With ωB97X-D3(BJ), we obtain for the gas-phase oxidative addition IrCp + H2 → IrH2Cp a Hirshfeld partial charge on the Ir atom of the first reactant of 0.05 e, a H–H distance of the second reactant's reacting bond of 0.76 angstrom and a H-H Mayer bond order (reacting bond, second reactant) of 1.00.